With r2SCAN, with a core hole, we obtain for Ta$_2$Mn$_3$Fe (#194) (element: Mn) an average Mn 2p3/2 core-electron binding energy (CEBE) in the core-hole approach of 638.54 eV and a largest Mn 2p3/2 core-level shift between any two sites of 0.00 eV.